the reaction H2O* + F* → HF* + OH* on Mo(111) by harmonic transition-state theory on optB88-vdW//rev-vdW-DF2 (remark: the same calculation in rev-vdW-DF2 missed its lab check on barriers) => log10 of the backward rate constant in s⁻¹ (300 °C, per site at unit coverages) 11.4